Q: What does RPBE ΔSCF on r2SCAN+rVV10 geometries give for a Cu atom (in C5H7CuO2; bonded to O, and to 3 Ru of the surface) of the adsorbed product of the step Cu(acac)2 → Cu(acac)* + acac* on uncovered (0001) face of ruthenium (coverage 0.99 × 10¹⁴ cm⁻²) (remark: not checked against measurements; the product may have lower forms; less sure for a transition metal in a compound)?
A: The core-level Cu 2p3/2 binding-energy shift (relative to Cu bonded to 2 O and 2 C in gaseous Cu(hfac)(vtms), after adding the adsorbate-free surface's work function) is -2.57 eV.